Computed values

We ran r²SCAN+rVV10 + transition-state theory with a kT/h prefactor on V_O defect in the interface region of HfO2 on Si(001) (1.0 Å into the amorphous HfO2 from interface 2, the lower (001) face of Si against HfO2, total charge 0, reaction: the O vacancy + H2 → 2 H on its cations) (remark: one path at one site in one model; the H2 is bound to the site; may include a change elsewhere in the stack; not checked against measurements) and found that its log10 of the zero-point-corrected reverse rate per second (at 125 °C) is -4.1 and its log10 of the zero-point-corrected reverse rate per second (at 400 °C) is 3.1.

When V_Si on Si-terminated C11b MoSi2(112) (most stable rearrangement of the surface atoms found with 1×1 periodicity) is calculated with RPBE (remark: not checked against measurements; may depend on the cell's size; this form of the face wouldn't be stable in equilibrium; may not be converged with the cell's size), the effective formation energy (against the bulk, stoichiometric crystal at 300 °C) is 0.79 eV.

We ran r²SCAN ΔSCF on r²SCAN+rVV10 geometries on an I atom (bonded to Ti, and to Si of the surface) of intact adsorbed TiI4 on bare, unpassivated NiSi(010) (space group No. 62, Pnma setting, b shortest) (coverage = 0.89/nm2) (remark: its lab check passed, but had no case like this; the thin slab distorts; the surface is metastable, as it has a lower form; partly dissociated, with a bond stretched by over 18%; at best metastable, as a reacted form is lower) and found that its core-level I 3d5/2 binding energy (from the Fermi level, calibrated to one measured line) is 619.18 eV.

We ran ωB97M-V/SMD//B3LYP-D4 on the first transition state in the aqueous cleavage of the Si-O bond of SiF3-OTi(OH)3 (a cluster model of a silicate of Ti) by water (helped by H3PO4) (3 further explicit waters, etchant at 1 mol/L, associative path; at this point: Si-O forms) and found that its Si-O Wiberg bond order (bond to the leaving group) is 0.83, its intrinsic atomic orbital charge on the central Si is 2.03 e, its intrinsic atomic orbital charge on the leaving O is -0.95 e and its Si-O Wiberg bond order (forming bond) is 0.24.

We ran LC-ωPBE-D3(BJ)/SMD//B3LYP-D4 on the aqueous cleavage of the Sn-O bond of Sn(CH3)2(OH)-OSn(OH)2CH3 (a cluster model of a tin-oxo resist) by F⁻ (explicit solvation by 3 further H2O, 1 mol dm⁻³ etchant, mechanism in which the metal first coordinates the new ligand) (remark: this method missed its lab check; the change with temperature is unreliable; rough, as its top isn't a saddle; the metal has fewer neighbors than in many solids, so may react far more easily than its film; the metal may hold too few waters; ωB97M-V's barriers on metals are below measured ones; forms with a further bridge, which can be much lower, were left out) and found that its log10 of the Eyring rate per bond in s⁻¹ (80 °C, 1 mol/L of etchant) is 7.2.

When rock salt Zn0.67Mg0.33O with Sc on 12.5% of the cation sites and compensating vacancies on 6.25% of the cation sites (stress-free, one quasi-random Zn23Mg16Sc6O48 cell) is calculated with HSE06 on r²SCAN+rVV10 geometries (remark: not checked against measurements), the highest filled level relative to the wurtzite phase's (aligned at the anions) is -0.20 eV and the lowest empty level relative to the wurtzite phase's (aligned at the anions) is 0.72 eV.

We ran r²SCAN with half a core hole on a hydroxyl's O at interstitial H (charge +1) in amorphous Ga-Zn oxide (Ga:Zn = 5:1) (remark: such values missed their lab check; a learned potential made the glass; some sites include a lasting rearrangement of the glass) and found that its centroid of the O K-edge absorption (over 528 to 548 eV, with 1 eV broadening, calibrated to ZnO's measured peak, mean over the 3 sites where it's bonded to 2 Ga and 1 Zn) is 540.19 eV, its centroid of the O K-edge absorption (over 528 to 548 eV, with 1 eV broadening, calibrated to ZnO's measured peak, mean over the 4 sites where it's bonded to 1 Ga and 1 Zn) is 540.28 eV, its shift of the onset of the O K-edge absorption (relative to the same atom without the defect, mean over 33 sites) is 1.92 eV, its shift of the onset of the O K-edge absorption (relative to the same atom without the defect, lowest of 33 sites) is 0.90 eV, its shift of the onset of the O K-edge absorption (relative to the same atom without the defect, highest of 33 sites) is 3.08 eV and its scatter (1σ) of the shift of the onset of the O K-edge absorption (over 33 sites) is 0.49 eV.

We ran r²SCAN on r²SCAN+rVV10 geometries on a surface Zn atom (bonded to O and 2 F, and to O of the adsorbate; 0.9 Å below the adsorbate-free surface's top heavy atom) beside intact adsorbed EtOH on fluorinated wurtzite ZnO(10-10) (F coverage 11.9 nm⁻²) (coverage = 0.75/nm2) (remark: the surface is metastable, as it has a lower form) and found that its Bader charge of Zn (ground state) is 1.41 e and its Bader charge of Zn (with the core hole, counting its charge) is 2.01 e.

We ran r²SCAN on r²SCAN+rVV10 geometries on intact adsorbed SiMe3(OMe) on bare Ge(100), with buckled dimers (p(2×2)) (coverage 0.78 per nm²) and found that its shift of the vacuum level by the adsorbate (relative to the adsorbate-free surface) is -0.95 eV.

When an ordered monolayer of the thiol C8H18S (R-SH → RS* + ½ H2, R = octyl) on uncoated beta-Mo2N(001) (3.69 × 10¹⁴ molecules/cm², 2 per cell) is calculated with BEEF-vdW on rev-vdW-DF2 geometries (remark: this kind of calculation missed its lab check; r2SCAN+rVV10's magnetism here may be an artefact; such changes were mostly too negative), the change in work function on coating is -0.82 eV.

We ran HSE06 on Ga on Al's site next to a vacancy of O in θ-Al2O3 (C2/m) (in its lowest form at each charge) (remark: not checked against measurements) and found that its change in formation energy at a hydrostatic volume change of -1.5% (charge -2, Fermi level at the valence band top) is 178 meV, its change in formation energy at a hydrostatic volume change of +1.5% (charge -2, Fermi level at the valence band top) is -186 meV, its change in formation energy at -2% biaxial strain in the (001) plane (charge -2, Fermi level at the valence band top) is 201 meV, its change in formation energy at +2% biaxial strain in the (001) plane (charge -2, Fermi level at the valence band top) is -321 meV, its change in formation energy at -1% strain under uniaxial stress along [100] (charge -2, Fermi level at the valence band top) is 30 meV and its change in formation energy at +1% strain under uniaxial stress along [100] (charge -2, Fermi level at the valence band top) is -40 meV.

We ran r²SCAN+rVV10 on a parallel bilayer of WSi2N4 in AbBcBbA AbBcBbA stacking (at 2 GPa vertical pressure, sites listed from the bottom up, capitals for anions) (remark: not checked against measurements) and found that its energy (enthalpy) relative to AbBcBbA BcCaCcB stacking is 106.22 meV per unit cell and its interlayer spacing between the facing atomic planes is 3.277 Å.

When an In vacancy near the interface of Al2O3 on cation-terminated In0.5Ga0.5As(001) (in In0.5Ga0.5As, 0.3 Å from Al2O3/In0.5Ga0.5As interface 2, lower cation-terminated In0.5Ga0.5As(001) face, site coordinated by 2 As and 3 O) is calculated with TASK (remark: one site in one model; a metastable level in HSE06; the defect moves or rebonds away from this site; includes a wider rearrangement of the stack; not converged with the cell's size; the same calculation in HSE06 missed its lab check), the transition level above valence band of In0.5Ga0.5As (+1/0) is 0.80 eV.

We ran HSE06 on Zr replacing Si complexed with the O self-interstitial in low quartz (SiO2) (charge +1, spin 1/2, about C1 symmetry, nucleus: O with 1 Si at 1.61 Å and 1 Zr at 1.92 Å, 2.63 Å from the atom with the most spin) and found that its isotropic ¹⁷O hyperfine coupling a is -3.10 MHz, its axial ¹⁷O hyperfine coupling b (A∥ = a + 2b) is -3.80 MHz, its quadrupole coupling eQVzz/h of ¹⁷O is -2.66 MHz, its field-gradient asymmetry η is 0.15, its net spin on the atom (in its Voronoi cell) is 0.019 electrons and its net s spin on the atom (in its PAW sphere) is 0.001 electrons.

We ran r²SCAN ΔSCF on an In atom (neighbours O at 2.07, 2.10, 2.25, 2.25, 2.26 and 2.39 Å; nearest metal Zn at 3.14 Å) in amorphous InGaZnO_x (In/Ga/Zn molar ratio 10/1/1) (quenched sample no. 7, free of defects) (remark: not checked against measurements; a learned potential made the glass) and found that its core-level In 3d binding-energy shift (relative to its element's mean in the defect-free film) is 0.13 eV.

We ran r²SCAN on Fe replacing Rh in RhSi (#62) and found that its Bader charge of Fe is 0.19 e, its magnetic moment of Fe is 2.18 μB, its relaxation volume is -1.5 Å³, its shortest Fe-Si distance is 2.39 Å and its shortest Fe-Rh distance is 2.76 Å.

We ran RPBE//rev-vdW-DF2 on the RuCl2(CO)3* → RuCl(CO)3* + Cl* step on CsCl-type RuSi(110) with Ru/Si termination and 16.5 Ru atoms nm⁻² of precoverage (periodic surface cell of 0.97 square nanometres) (remark: the program warned about an electronic state; an adsorbed state may be short-lived; it may split as it lands; no saddle, as the path falls straight to the products; further bonds break past the saddle) and found that its energy of the proposed path's top above the adsorbed reactant is 0.07 eV.

We ran binary-encounter-Bethe (BEB) theory on Hartree-Fock orbitals with an ωB97M-V threshold on gaseous Y(NEtMe)2(OH) (name: bis(ethylmethylamido)(hydroxo)yttrium) (remark: not checked against measurements) and found that its total electron-impact ionization cross section at 50 eV is 25.4 Å², its total electron-impact ionization cross section at 70 eV is 27.1 Å², its total electron-impact ionization cross section at 100 eV is 26.6 Å², its total electron-impact ionization cross section at 200 eV is 21.3 Å², its total electron-impact ionization cross section at 500 eV is 12.6 Å² and its total electron-impact ionization cross section at 1000 eV is 7.64 Å².

We ran rev-vdW-DF2//r²SCAN+rVV10 on the reaction Ga (adatom) + Si (top layer) → Ga (top layer) + Si (adatom) (an adatom's exchange into the top layer) on clean Si(001)-2×1, strained by −1.5% in its plane (2.29 nm² cell) (remark: not checked against measurements) and found that its activation barrier (largest rise from a minimum to a saddle) is 1.54 eV and its reverse barrier (largest rise from a minimum to a saddle) is 0.85 eV.

When a near-interface Si_C defect in SiO2/4H-SiC(1-100) (at a depth of 1.9 Å in the 4H-SiC from interface 1, site bound to 4 Si) is calculated with HSE06 (remark: one site in one model), the net spin moment (charge state +1) is 1 μB, the length of the Si atom's shortest bond, to Si (charge state +1) is 2.178 Å, the intrinsic atomic orbital (IAO) charge of the Si atom (charge state +1) is -0.20 e and the largest Hirshfeld spin of one atom, on Si (charge state +1) is 0.24 μB.

When a Zn atom (bonded to 3 O and 1 H; to 4 O without the defect; 1.67 Å from the defect) at an O vacancy holding one H (charge +1; as H on metal; the missing O was bonded to 1 Ga and 3 Zn; nearest metals Zn at 2.0 Å, Zn at 2.2 Å, Ga at 2.3 Å, Zn at 2.7 Å and Zn at 3.3 Å) in amorphous InGaZnO_x (In/Ga/Zn molar ratio 2/1/2) is calculated with HSE06 on r²SCAN geometries (remark: such values missed their lab check; a learned potential made the glass), the quadrupole coupling C_Q of ⁶⁷Zn is -16.6 MHz.

We ran r²SCAN ΔSCF on a Ga atom (with a share of the trapped electrons; neighbours O at 1.88, 1.89 and 1.93 Å; nearest metal Ga at 2.56 Å; 1.48 Å from the defect) at an O vacancy with one H 2.8 Å away (charge -1; as H on metal; the missing O was bonded to 2 Ga and 2 Zn; the metals nearest to the vacant site are Ga at 1.5 Å, Ga at 1.6 Å, Zn at 2.5 Å, Zn at 2.8 Å and Ga at 3.6 Å) in InGaZnO4 (amorphous, low density, 5.24 g/cm³) (remark: not checked against measurements; a learned potential made the glass; metals trap two of the electrons, and in HSE06 such forms are almost never as stable as charge +1; without the cell's charged background, about 0.2 eV higher per unit of positive charge) and found that its core-level Ga 2p binding-energy shift (relative to its element's mean in the defect-free film) is -0.47 eV.

We ran r²SCAN+rVV10 on rescaled r²SCAN geometries on the V_Al–Cl complex in Ti2AlC (#194) (Cl neighboring 6 Ti and 6 Al, vacancy creation included, reference states: Cl2(g) for added Cl, elemental aluminum for removed Al) (remark: not checked against measurements) and found that its solution energy (without zero-point energy) is -0.02 eV and its solution energy (with zero-point energy from r2SCAN) is -0.01 eV.

We ran r²SCAN on a Ga atom (bonded to 4 O; 3.54 Å from the defect) at an O vacancy with one H 3.7 Å away (charge +1; as H on metal; the missing O was bonded to 3 In and 2 Zn; the metals nearest to the vacant site are Zn at 2.2 Å, In at 2.2 Å, In at 2.3 Å, In at 2.5 Å and Zn at 2.5 Å) in amorphous In-Ga-Zn oxide (In:Ga:Zn = 2:1:3) (remark: such values missed their lab check; a learned potential made the glass) and found that its quadrupole coupling C_Q of ⁷¹Ga is -18.5 MHz and its field-gradient asymmetry η is 0.44.